Simulation summary

## CsNaPtSb$_2$ (space group Cmcm)
r²SCAN+rVV10 results
formation energy: -0.55 eV/atom

## AlLiNa4Se4 (space group #82)
r2SCAN results
volume: 25.0 Å³/atom

## RbOH (space group Cmc2$_1$)
r²SCAN+D3 results
volume: 15.3 Å³/atom

## Cs2KAu3P2 (space group R-3m)
HSEsol results
formation energy: -0.48 eV/atom

## K$_2$Zn$_3$SiAs$_4$ (space group C222)
HSE06 results
net magnetic moment: 0.00 μB/atom

## Ca$_2$CeYO$_5$ (space group Cmcm)
r²SCAN+U results
remark: the magnetic order is undecided
largest atomic moment: 0.93 μB
magnetisation: 0.09 T
lead of parallel spins over the best other order: 0.0 meV per magnetic atom

## CaTi2O5 (space group P-1)
HSE06 results
calculated band gap: 4.77 eV

## Fe6RuBe2 (space group R-3)
r2SCAN results
density: 7.51 g/cm³
cohesive energy: 4.63 eV/atom
states at Fermi level: 0.443 per eV per atom

## Sr$_2$RuTcO$_6$ (space group P2$_1$/c)
r2SCAN results
formation energy: -2.23 eV/atom

## CsNaPb3F8 (space group Pm-3m)
PBE results
density: 6.26 g/cm³
energy above competing phases: 83 meV/atom
cohesive energy: 3.93 eV/atom

## Cs3LaV2O8 (space group P-3m1)
HSE06 results
calculated band gap: 5.02 eV

## VSBr (space group Pmmn)
r2SCAN results
formation energy: -1.16 eV/atom

## AgFeS2 (space group P-4m2)
r2SCAN results
formation energy: -0.41 eV/atom

## ZrTa$_8$Se (space group P4/nmm)
PBE results
volume: 19.2 Å³/atom

## FeRhS$_4$ (space group P2$_1$/c)
r2SCAN results
largest atomic moment: 0.49 μB
magnetisation: 0.12 T
size of the spin polarisation at Fermi level: 71 %
lead of parallel spins over the best other order: 12 meV per magnetic atom

## Hf$_2$NiIr$_5$ (space group P4/mmm)
r2SCAN results
net magnetic moment: 0.00 μB/atom

## K$_2$NaCu$_3$P$_2$ (space group R3m)
DD-r²SCANH with spin-orbit coupling results
excess of the least direct gap over the band gap by DD-r2SCANH: 0.09 eV

## Zn3AsI3 (space group Pm)
HSE06 results
calculated least direct gap: 2.51 eV

## NaCaGa$_4$As$_4$ (space group P$\bar{3}$m1)
r2SCAN results
density: 4.65 g/cm³
cohesive energy: 3.19 eV/atom
states at Fermi level: 0.245 per eV per atom

## LuCo2P2 (space group I4/mmm)
r2SCAN results
net magnetic moment: 0.00 μB/atom

## Ti$_2$B$_5$ (space group R$\bar{3}$m)
r2SCAN results
shear modulus: 99.6 GPa
Young's modulus: 264 GPa

## Ag$_2$CuMnO$_4$ (space group P2/m)
r²SCAN+U results
calculated band gap: 0.07 eV

## BiCrCl$_6$ (space group R3)
r²SCAN+rVV10 results
largest atomic moment: 2.68 μB
magnetisation: 0.00 T
lead of parallel spins over the best other order: -1 meV per magnetic atom

## Y$_3$FeCrN$_5$ (space group Imm2)
r2SCAN results
net magnetic moment: 0.00 μB/atom

## NaCd$_2$Sb$_5$O$_{14}$ (space group C2)
r2SCAN results
volume: 12.6 Å³/atom

## NiPtGe2O6 (space group Cmmm)
r²SCAN+U results
remark: the magnetic order is undecided
largest atomic moment: 1.70 μB
magnetisation: 0.00 T
size of the spin polarisation at Fermi level: 0.0 %
lead of parallel spins over the best other order: -2.2 meV per magnetic atom

## ThMnAl (space group P4/nmm)
r2SCAN results
volume: 22.6 Å³/atom

## Ca$_3$Cr$_2$O$_6$ (space group C2/m)
r²SCAN+U results
volume: 12.3 Å³/atom

## LuHf2TaO8 (space group P1)
G0W0 from r²SCAN results
least direct gap by G0W0 from r2SCAN: 5.72 eV
excess of the least direct gap over the band gap by G0W0 from r2SCAN: 0.10 eV

## Cu$_2$Be$_3$Te$_4$ (space group P$\bar{4}$3m)
r2SCAN results
density: 5.54 g/cm³
energy above competing phases: 143 meV/atom
cohesive energy: 3.33 eV/atom

## NaLi$_2$NbO$_4$ (space group Pmn2$_1$)
the Bethe-Salpeter equation (on r²SCAN's bands) results
binding energy of the lowest singlet exciton by the Bethe-Salpeter equation: 2.363 eV
height of the first bright exciton above the lowest singlet: 316 meV
separation of the lowest singlet from the first that isn't dark: 0.000 meV
total oscillator strength of the first bright exciton: 0.13 per nm³
best-polarised oscillator strength of the first bright exciton: 0.4 per nm³
height of the lowest singlet exciton above the lowest triplet: 337.6 meV

## KNaCaSn (space group F-43m)
r2SCAN results
formation energy: -0.36 eV/atom